Within DFT (r2SCAN), the bcc Mo Σ5 (310)[001] symmetrical tilt grain boundary containing Al (substitutional (Mo replaced), solute loading 3.19 atoms per nm²) is found to have a minimum Al–Mo separation of 2.56 angstrom, a Bader charge qB of the Al impurity of 1.12 e and a GB expansion along the plane normal, referenced to the clean GB of -0.02 angstrom.